Simulation summary

t-ZrO2:Ce (P42/nmc, Ce/total cations = 12.5%, dopants grouped on neighboring cation sites), stress-free, Zr28Ce4O64 cell by r²SCAN+rVV10 -> short lattice constant of the pseudocubic cell 5.126 Å, median of the three pseudocubic lattice parameters 5.126 Å, longest edge of the pseudocubic cell 5.237 Å